Simulation summary

At the LAK ΔSCF on r2SCAN geometries level, a Zn atom (with a share of the trapped electrons; neighbours O at 1.93, 2.01 and 2.09 Å; nearest metal In at 2.62 Å; 4.12 Å from the defect) at interstitial H (charge -1; as a hydroxyl; nearest metals Ga at 2.4 Å, In at 2.5 Å, Ga at 2.5 Å, Zn at 2.6 Å and Zn at 2.6 Å) in a-InGaZnO (In:Ga:Zn = 5:1:6) (remark: not checked against measurements; a learned potential made the glass; it may ionize in a larger cell; metals trap two of the electrons, and in HSE06 such forms are almost never as stable as charge +1; includes a lasting rearrangement of the glass; without the cell's charged background, about 0.2 eV higher per unit of positive charge) shows a Zn 2p XPS binding energy shift vs. the mean over Zn atoms in the defect-free film of -0.35 eV.